tetragonal Al2CS [I-42d, tetragonal] by HSE06 -> lattice thermal conductivity κ_a at room temperature (Boltzmann transport, HSE06 hybrid functional) 60.30 W m-1 K-1, bb component of the lattice thermal conductivity tensor at room temperature (BTE with HSE06 force constants) 60.30 W m-1 K-1, c-axis κ_l at room temperature obtained by solving the BTE at the HSE06 level 67.26 W m-1 K-1, cutoff MFP giving half of the total lattice thermal conductivity at room temperature by the BTE with the HSE06 hybrid functional 125.9 nm, average lattice thermal conductivity without isotope scattering at room temperature from the Boltzmann transport equation using HSE06 63.70 W m-1 K-1, Γ_4ph/Γ_total of heat-carrying modes (300 K, BTE, HSE06) 5.2 %
tetragonal Nb2WSi2 (201) [P4/mbm, tetragonal] by r2SCAN -> E_surf 2.17 J/m^2
orthorhombic TiV2C2 [Immm, orthorhombic] by r2SCAN -> ρ_ph(300 K) along the best-conducting direction (r2SCAN, SOC-corrected where applicable) 12.58 μΩ·cm
cubic Mg6FeO8 [Fm-3m, cubic] by r2SCAN -> K_0 149 GPa
monoclinic SrIrO4 [C2/c, monoclinic] by Meep, on r2SCAN with the gap of HSE06 -> 193 nm extinction ratio as a wire-grid polarizer 14.6 dB, optical transmission through the wire-grid polarizer (WGP) at 193 nm 45 %
hexagonal LaPt2B (0001) [P6222, hexagonal] by r2SCAN -> E_vac − E_F 3.47 eV
Ag5Au3 [Cmmm], (221) surface by r2SCAN -> E_surf 0.92 J/m^2
2H delafossite copper(I) aluminate by Boltzmann equation in r2SCAN -> r2SCAN BTE coherent share of κ_lat at room temperature 0.34 %, max-to-min anisotropy ratio of the phonon thermal conductivity at room temperature from r²SCAN BTE calculations 1.42, r2SCAN phonon thermal conductivity κ_ph in the direction of poorest heat conduction at room temperature 55.5 W m-1 K-1, average relative linewidth ⟨Γ/ω⟩ at room temperature from the r2SCAN phonon Boltzmann equation 1.42 %, average lattice thermal conductivity at room temperature from the Boltzmann transport equation with r2SCAN 63.13 W m-1 K-1; vs observed: CuAlO2 (delafossite, R-3m): thermal conductivity 3.5 W/(m K) (298 K, bulk material)